Computed values

HfTi₃Si₂C₆ in P3m1, No. 156, +2.4% strain along [112̄0], no Poisson relaxation by DFT-r2SCAN -> hole mass (harmonic mean over directions) 2.485 m_e
Hg₃AsCl₃ in Pm, No. 6 by DFT-PBEsol -> hole mass (harmonic mean over directions) 0.100 m_e
C₇H₆N₄Se in P1̄, No. 2 by r²SCAN+D3(BJ) (remark: doubtful) -> hole mass (harmonic mean over directions) 2.195 m_e
YCuP₂S₆ in P3̄1c, No. 163 by r²SCAN+D3(BJ) (remark: doubtful) -> hole mass (harmonic mean over directions) 2.332 m_e
LaSc₃O₆ in Imm2, No. 44 by SCAN -> hole mass (harmonic mean over directions) 1.128 m_e
CF5NS2 in P-1, +2% biaxial strain in the (100) plane by rev-vdW-DF2 (remark: doubtful) -> hole mass (harmonic mean over directions) 6.387 m_e
C20H16Br2 in P-1, at 3 GPa by vdW-DF3-opt1 (remark: doubtful) -> hole mass (harmonic mean over directions) 2.574 m_e
W₃S₂Se₂Te₂ in P3m1, No. 156, at a pressure of 1.5 GPa by TASK -> hole mass (harmonic mean over directions) 0.918 m_e
C3F3BrN2S3 in P21/m by DFT (LDA) (remark: doubtful) -> hole mass (harmonic mean over directions) 2.570 m_e
BaLa2O4 in Cmcm by DFT-r2SCAN (remark: doubtful) -> hole mass (harmonic mean over directions) 1.758 m_e
Mg₂ZnS₂Se in Cmc2₁, No. 36 by DFT-r2SCAN -> hole mass (harmonic mean over directions) 0.663 m_e
CsTlF₂ in Amm2, No. 38 by DFT (LDA) -> hole mass (harmonic mean over directions) 0.718 m_e